Calculated properties

crystal	space group	system	functional	remark	result
Mg2IrCuO6	R3	-	HSE	-	density of electronic states g(E) within roughly 0.4 eV on either side of the Fermi level 0.420 states/eV per atom
tetragonal Bi2Ca2SSr2	I4/mmm, No. 139	-	WC	-	harmonic mean of the directional hole effective masses 0.169 m₀
tetragonal Ba3Mg2	P4/mmm, No. 123	(1 1 0)-oriented surface, 9.1 Å thin film	MS-PBEl	doubtful: it includes the strain energy of another functional's geometry	surface energy per unit area 0.36 J/m^2
SeTeZr	-	isolated sheet	r²SCAN	-	VBM depth below vacuum 5.07 eV
triclinic As2Pd8Sn	P-1, No. 2	(1 0 0)-oriented surface, 4.5 Å thin film	BEEF-vdW	-	density of electronic states g(E) within roughly 0.2 eV on either side of the Fermi level 0.404 states/eV per atom
hexagonal MgSr5	P-62m, No. 189	-	GGA-PBEsol	-	density of electronic states g(E) within roughly 0.2 eV on either side of the Fermi level 1.073 states/eV per atom
monoclinic Ga2In2S5Se	C2, No. 5	(1 0 0)-oriented surface, 4.6 Å thin film	GGA-PBEsol	-	surface energy per unit area 0.34 J/m^2
M-type GdO4Ta	C2/c, No. 15	-	HSE12	-	maximum site-projected spin moment 6.945 Bohr magnetons
Ca2In3Pd2	-	(110)-oriented film, film thickness ~8 Å, plane indexed on the ordered lattice, Ba replacing the outermost Ca atoms	DFT-LDA	doubtful	density of electronic states g(E) within roughly 0.2 eV on either side of the Fermi level 0.549 states/eV per atom
SrNi2F6	P-31m	-	HSE	doubtful	electron effective mass m* 6.30 m₀
orthorhombic Cu4Ge2MnNiS8	Amm2, No. 38	-	HSE	-	net spin moment 0.44 μB/atom
monoclinic Cd3PbS4	Cm, No. 8	Se substitutional on S (Se_S) (next to 3 Cd), 1/16 substitution	r2SCAN+rVV10	doubtful: it includes the strain energy of another functional's geometry	substitution energy E_sub 0.31 eV